Simulation summary

Q: What does PBE0-D3(BJ)//ωB97X-D3(BJ) give for the gas-phase ion-pair formation e⁻ + YCl2(OtBu) → YCl(OtBu)⁺ + Cl⁻ + e⁻ (remark: not checked against measurements)?
A: The thermochemical onset at 0 K is 7.53 eV.

Q: What does r²SCAN+rVV10//rev-vdW-DF2 give for the reaction RhCl(CO)* → RhCl* + CO* on Rh(211) precovered with 15.0 O per nm² (1.07 nm² cell) (remark: the same calculation in rev-vdW-DF2 missed its lab check on clean surfaces' barriers; the surface itself rearranges; the layer rearranges into a higher form than its reference, and a lower one may exist; the search may have missed a lower arrangement of the layer; the slab's lower magnetic state isn't used)?
A: The transition-state energy relative to the adsorbed reactant is 2.32 eV.

Q: What does r²SCAN+rVV10 with HSE06 band edges give for interstitial Co (Co_i) in InSb (in the growth that favours it most, with chemical potentials relative to the elements of 0 eV for Co) (remark: an unsure finite-size correction; a lower state may be missing; not checked against measurements)?
A: The defect formation energy at the valence band maximum (q = +1) is 1.49 eV and the E_form (EF at midgap) is 1.67 eV.

Q: What does PBEsol on HSE06 geometries give for a substitutional Bi impurity at the Zr site (Bi_Zr) in baddeleyite (ZrO2) (charge 0, spin 1/2, about C1 symmetry, nucleus: Zr with 7 O at 2.05 to 2.28 Å, 3.95 Å from the atom with the most spin) (remark: this charge is never the stable one; the isotropic part lacks core polarization)?
A: The ⁹¹Zr anisotropic hyperfine coupling constant b (A∥ = a + 2b) is -1.25 MHz.

Q: What does PBEsol on HSE06 geometries give for a vacancy–Mn defect pair (V_Ga–Mn_Ga) in GaN (charge 0, spin 5/2, about Cs symmetry, nucleus: Ga with 4 N at 1.92 to 1.95 Å, 5.54 Å from the atom with the most spin, mean of 2 alike) (remark: may be spin-contaminated; not a gapped ground state in this method; the isotropic part lacks core polarization)?
A: The isotropic hf interaction constant a of ⁶⁹Ga is -16.5 MHz and the ⁶⁹Ga anisotropic hyperfine parameter b (A∥ = a + 2b) is -0.28 MHz.

Q: What does HSE06 on r²SCAN geometries give for a Ga atom (neighbours O at 1.83, 1.83 and 1.88 Å; H at 1.52 Å; nearest metal Ga at 2.78 Å; 1.52 Å from the defect) at interstitial H (charge -1; as H on metal; nearest metals Ga at 1.5 Å, In at 2.3 Å, Ga at 2.3 Å, Ga at 3.5 Å and Ga at 3.5 Å) in a-InGaO (In:Ga = 1:5) (remark: such values missed their lab check; a learned potential made the glass; usually not the lowest form at this charge; includes a lasting rearrangement of the glass; the sign means little, as η is near 1)?
A: The C_Q(⁷¹Ga) is -26.6 MHz and the asymmetry parameter of the nuclear quadrupole interaction is 0.91.

Task: estimate the r2SCAN result for an O vacancy with 2 N in place of 2 O beside it near the interface of amorphous HfO2 on amorphous Al2O3 (0.1 Å into the amorphous Al2O3 from interface 1) (remark: one site in one model; shallow levels aren't counted; the defect moves or rebonds away from this site; includes a wider rearrangement of the stack; a more oxidized form may be more stable).
Answer: stable charge state at the VBM of amorphous HfO2 6 e and charge state of lowest formation energy at the conduction band minimum of amorphous HfO2 -2 e

Task: estimate the r2SCAN result for H_i in an m-HfO2(010) stack between TiN(001) electrodes with 3.7 O/nm² in excess (4.5 Å from the electrode's outer plane at interface 1, in the monoclinic HfO2, 9.4×10¹³ per cm²) (remark: one site in one model).
Answer: defect-to-electrode electron transfer (Bader charge analysis) 0.54, QTAIM atomic charge of H 0.62 e and shortest bond distance from the H atom, to a neighboring O 0.980 Å

Task: estimate the HSE06 ΔSCF on r²SCAN+rVV10 geometries result for an O atom (bonded to C) of intact adsorbed CO on bare GaAs (110) substrate (coverage 0.74 per nm²) (remark: its lab check passed, but had no case like this; less sure, as electrons probably drifted into a level that the hole pulls down).
Answer: O 1s core ionization energy (relative to the vacuum level of the surface with no adsorbate, calibrated using one experimental peak) 539.50 eV

Task: estimate the r²SCAN+rVV10//rev-vdW-DF2 result for the surface reaction AlCl3* → AlCl2* + Cl* on RhAl (110), Al/Rh-terminated, carrying 5.9 Cl per nm² beforehand (1.01 nm² cell) (remark: the same calculation in rev-vdW-DF2 missed its lab check on clean surfaces' barriers; the saddle has no imaginary mode on a rigid slab; the layer rearranges into a higher form than its reference, and a lower one may exist; any barrier to entering the layer is left out).
Answer: ETS − E(gas-phase reactant) -0.59 eV

Task: estimate the PBEsol on HSE06 geometries result for a P–Cl defect pair (P_C–Cl_C) in 4H-SiC (P6_3mc, no. 186) (4H polytype, charge -1, spin 1/2, on the hexagonal site of C and the quasi-cubic site of C, about C1 symmetry, nucleus: Si with 3 C at 1.83 to 1.84 Å and 1 Cl at 2.38 Å, with the most spin) (remark: probably depends on the cell's size).
Answer: net unpaired spin inside the atomic Voronoi polyhedron 0.189 electrons

Task: estimate the r2SCAN result for C on O's site next to a vacancy of O in HfO2 (Pca21) (charge +2, at a 3-fold site of O, C1 symmetry, atom: the defect's C, with 1 O and 4 Hf as neighbours).
Answer: maximum eigenvalue of the atom's 3×3 on-site Hessian block (all other atoms frozen) 27.5 eV/Å², middle eigenvalue of the on-site force-constant matrix with all other atoms held fixed 15.6 eV/Å² and lowest eigenvalue of the single-atom Hessian (all other atoms frozen) 5.52 eV/Å²

Task: estimate the LDA result for wz-ZnO:Na,B with 25% Na and 25% B as percentages of all cation sites (stress-free, one quasi-random Zn24Na12B12O48 cell) (remark: not checked against measurements).
Answer: longitudinal wave velocity along the c axis at constant electric displacement 5.43 km/s

Q: What does HSE06-D3//r²SCAN+rVV10 give for CoCp2 adsorbed on a free monolayer of WS2 (coverage 0.72 per nm², intact) (remark: not checked against measurements; the gap nearly closes, so it's sensitive to the cell and method)?
A: The E_slab+ads − E_slab − E_ads,free is -0.67 eV.

Task: estimate the rev-vdW-DF2 + harmonic transition-state theory result for inward diffusion of S at the N-terminated ε-TaN(10-11) surface (1.2 S atoms/nm², from its most stable site on the surface to that 2.15 to 4.3 Å deep) (remark: not checked against measurements; rough, as the saddle is mainly a motion of other atoms; the saddle leads to a state with a displaced host atom).
Answer: lg(k/s⁻¹) at 200 °C -94.0, lg(k/s⁻¹) at 300 °C -75.5 and lg(k/s⁻¹) at 400 °C -62.5

Task: estimate the HSE06 result for a B–B defect pair (B_Al–B_Al) in AlN (charge -1, spin 1/2, about C1 symmetry, nucleus: Al with 4 N at 1.88 to 1.93 Å, 2.47 Å from the atom with the most spin) (remark: this charge is never the stable one).
Answer: quadrupole coupling constant CQ(²⁷Al) -2.10 MHz, nuclear quadrupole coupling asymmetry η 0.37, net unpaired spin inside the atomic Voronoi polyhedron 0.069 electrons, s-orbital spin population in the atom's PAW sphere -0.001 electrons, local p-channel spin population (PAW-sphere projection) 0.010 electrons and d-projected spin magnetization within the atom's PAW sphere 0.014 electrons

Task: estimate the HSE06-D3(BJ)//r²SCAN+rVV10 result for the reaction O-H* + SnBr4 → O-SnBr3* + HBr (first ligand exchange) on amorphous InGaZnO4 surface with 6.9 OH groups per square nanometer (1.16 nm² cell) (remark: not checked against measurements; one patch of a glass that a learned potential made; other bonds change too).
Answer: overall reaction energy ΔE (isolated reactants → isolated products) -0.54 eV, ΔE_rxn from separated reactants to products still adsorbed on the surface -1.01 eV and desorption energy of the gas-phase product 0.47 eV

Task: estimate the r²SCAN ΔSCF on r²SCAN+rVV10 geometries result for a C atom (in C12H9Co2O6; bonded to O and Co; C-O 1.14 Å, C-Co 1.77 Å; one of 3 alike) of reacted dicobalt hexacarbonyl tert-butylacetylene (split into C12H9Co2O6 (on N and Si) and H (on N)) on clean β-Si3N4(0001) surface (coverage 0.67 per nm²) (remark: not checked against measurements; the surface is metastable, as it has a lower form; other products may be lower; less sure, as electrons probably drifted into a level that the hole pulls down).
Answer: core-level C 1s binding-energy shift (relative to C bonded to O and Co in gaseous CCTBA, a mean over 6 such atoms) -1.14 eV and final-state (screening) part of the C 1s shift (relative to C bonded to O and Co in gaseous CCTBA, a mean over 6 such atoms) -1.17 eV

Task: estimate the harmonic transition-state theory on rev-vdW-DF2 result for the reaction AlH(dmap)* → AlH* + dmap* on Al-terminated NiAl(100) (dmap: 1-dimethylamino-2-propoxide) (remark: this method missed its lab check on barriers).
Answer: log₁₀ of the forward rate constant kf (s⁻¹) at 200 °C 0.5, log₁₀ of the forward rate constant kf (s⁻¹) at 300 °C 2.7, log₁₀ of the forward rate constant kf (s⁻¹) at 400 °C 4.3 and log10 of the site-normalized backward rate constant in s⁻¹ at unit coverages, 300 °C 1.6

Task: estimate the HSE06 result for interstitial O near the interface of orthorhombic HfO2(100) on amorphous SiO2 (5.6 Å into the orthorhombic HfO2 from interface 2, bonded to 3 Hf + 1 O at charge 0, bonded to 3 Hf at charge -2) (remark: one site in one model).
Answer: net spin magnetic moment in charge state -1 1 μ_B, shortest bond distance from the O atom, to a neighbouring Hf, charge state -1 2.054 Å, IAO atomic charge of O for the defect in charge state -1 -0.62 e and peak single-atom spin from Hirshfeld population analysis, on O, in the -1 charge state 0.48 μ_B

Q: What does PBEsol give for a Cl–C defect pair (Cl_S–C_S) in 2H-MoS2 (P6_3/mmc, no. 194) (2H polytype, at the measured lattice, charge +1, C3v symmetry, local vibrational mode: the 2nd highest of 2, 2-fold degenerate)?
A: The ν_harm is 616 cm-1.

Task: estimate the HISS result for a Co–Zn defect pair (Co_i–Zn_Si) in Si (net spin 0 μB at charge +1 and 1 μB at charge 0) (remark: may be a broken-symmetry spin state; the spin is unsure; this method missed its lab check).
Answer: (+/0) defect level above the top of the valence band 0.19 eV and (+/0) defect level below the bottom of the conduction band 1.23 eV

Q: What does rev-vdW-DF2//r²SCAN+rVV10 give for the etch step CF3I(g) → CF3 (on 1 In) + I (on 1 As) (CF3I breaking its C-I bond) on bare InAs(110) (1.57 nm² cell) (remark: not checked against measurements)?
A: The pre-reaction adsorption energy, negative for a bound state is -0.54 eV and the ΔE_rxn (separated reactants → product) is -0.59 eV.

Q: What does r2SCAN give for an O atom (bonded to 4 In at 2.05 to 2.51 Å) in amorphous In-Ga oxide (In:Ga = 3:1) (defect-free, quenched sample 7) (remark: such values missed their lab check; a learned potential made the glass)?
A: The C_Q (e²qQ/h) of ¹⁷O is -1.64 MHz and the asymmetry parameter of the nuclear quadrupole interaction is 0.83.